{"compound": "ScZnGaGe", "space_group": "Pmmm", "method": "DFT (r2SCAN)", "remark": "metallic, and in good metals electrons carry most of the heat", "Pugh ratio (K/G)": 2.41, "vl [km/s]": 4.61, "transverse sound velocity [km/s]": 2.38, "average sound speed v_avg [km/s]": 2.67, "θD [K]": 310, "theoretical minimum κL [W m-1 K-1]": 0.79}
{"compound": "LaBiOTe2", "space_group": "P4/nmm", "method": "r²SCAN+rVV10", "Pugh ratio (K/G)": 3.13, "vl [km/s]": 3.31, "transverse sound velocity [km/s]": 1.57, "average sound speed v_avg [km/s]": 1.76, "θD [K]": 171, "theoretical minimum κL [W m-1 K-1]": 0.38}